DFT results

When HgCu3TeI3 (space group R3m, no. 160) is calculated with r2SCAN, the enthalpy of formation is -0.17 eV atom⁻¹.
When Ti37S40 (space group P-6m2, no. 187) is calculated with r2SCAN, the enthalpy of formation is -1.62 eV atom⁻¹.
We ran r2SCAN on Zr4W3Mo3Re2 (space group R-3m) and found that its enthalpy of formation is -0.23 eV atom⁻¹.
We ran r²SCAN+rVV10 on Ti4RhTe10 (space group C2/m, no. 12) and found that its enthalpy of formation is -0.74 eV atom⁻¹.
We ran r²SCANh on In7Ga8SbP16 (space group I-42m) and found that its enthalpy of formation is -0.36 eV atom⁻¹.
When MoTaKO6 (space group Cc, no. 9) is calculated with HSE06, the enthalpy of formation is -2.41 eV atom⁻¹.
We ran r2SCAN on Ca3PI3 (space group I4132) and found that its enthalpy of formation is -1.76 eV atom⁻¹.
We ran r2SCAN on IrAlO4 (space group Cmmm, no. 65) and found that its enthalpy of formation is -1.84 eV atom⁻¹.
We ran r2SCAN on In2Cu2Ba3O5Se2 (space group I4/mmm, no. 139) and found that its enthalpy of formation is -1.90 eV atom⁻¹.
We ran r²SCANh on Ge6Si6PoS23 (space group P1) and found that its enthalpy of formation is -0.56 eV atom⁻¹.
We ran r2SCAN on ZnDyCsSe3 (space group Cmcm, no. 63) and found that its enthalpy of formation is -1.67 eV atom⁻¹.
When Sn9AgIrK4 (space group Fmm2, no. 42) is calculated with r²SCAN+rVV10, the enthalpy of formation is -0.21 eV atom⁻¹.
When Zn8Fe17Mg (space group P4/m, no. 83) is calculated with r2SCAN, the enthalpy of formation is 0.01 eV atom⁻¹.
We ran HSE06 on MgTa2O6 (space group I41/amd) and found that its enthalpy of formation is -2.94 eV atom⁻¹.
When Al16InCu15Te16S16 (space group P1, no. 1) (without spin polarization) is calculated with B3LYP, the enthalpy of formation is -0.79 eV atom⁻¹.
When WO6S (space group P21/c, no. 14) is calculated with HSE06+D3, the enthalpy of formation is -1.59 eV atom⁻¹.